- gaseous PdF(hfac), name: fluoro(hexafluoroacetylacetonato)palladium: ωB97X-D3(BJ) centre-to-ligand Pd–F distance 1.869 angstrom, shortest Pd–O bond length (central atom to ligand) 1.977 angstrom, maximum centre-to-ligand Pd–O distance 1.984 angstrom, narrowest F–Pd–O angle 93 degrees, ∠(F–Pd–O)_max 173 degrees, bond angle ∠(O–Pd–O) 94 degrees